Crystal	System	Method	Remark	Result
α-cristobalite SiO2(101) terminated by 4.9 non-geminal single silanol groups per nm²	reaction O-SiMe3* + H → O-SiMe2(CH2)* + H2 (hydrogen abstraction by a radical; following O-H* + SiMe3(NMe2) → O-SiMe3* + HNMe2; the grafted Si is bonded to one O of the surface), periodic surface cell, 1.63 nm²	r²SCAN+rVV10	-	Bader charge of the reacting C atom at the transition state -0.84 e
bare Ru(0001)	reaction Ru(dmbd)(CO)3 → C9H9O3Ru* + H* (by C-H scission; Ru(dmbd)(CO)3 = tricarbonyl(2,3-dimethylbutadiene)ruthenium), 1.01 nm² cell	r²SCAN+rVV10	-	Bader charge of the reacting C atom at the transition state -0.37 e; Bader charge of the reacting H atom at the transition state -0.04 e
bare copper(111)	reaction Hf(NMe2)4 → C8H23HfN4* + H* (by C-H scission; Hf(NMe2)4 = tetrakis(dimethylamido)hafnium) at a full inhibitor layer of (dimethylamino)dimethyl(octyl)silane (bound by SiMe2(nOct)(NMe2) → SiC12H28N* + ½ H2; 1.3 per nm²), less one molecule per cell,, simulation cell cross-section 1.48 nm²	r²SCAN+rVV10	-	Bader charge of the reacting C atom at the transition state 0.60 e; Bader charge of the reacting H atom at the transition state -0.26 e
bare tungsten(110)	reaction Hf(NMe2)4 → C8H23HfN4* + H* (by C-H scission; Hf(NMe2)4 = tetrakis(dimethylamido)hafnium) at a full inhibitor layer of iodoethane (bound by EtI → C2H4* + I* + ½ H2; 2.7 per nm²), simulation cell cross-section 1.48 nm²	r²SCAN+rVV10	the inhibitors move aside, over an unknown barrier	Bader charge of the reacting C atom at the transition state 0.52 e; Bader charge of the reacting H atom at the transition state -0.32 e
bare molybdenum(110)	reaction Mo(cht)(CO)3 → Mo(cht)(CO)2* + CO* (Mo(cht)(CO)3 = tricarbonyl(cycloheptatriene)molybdenum) at a full inhibitor layer of 3-hexyne (bound by hexyne → C6H9* + ½ H2; 3.3 per nm²), simulation cell cross-section 1.54 nm²	r²SCAN+rVV10	a spectator ligand has slipped on or left its metal; an unconfirmed saddle	Bader charge of the reacting C atom at the transition state -0.09 e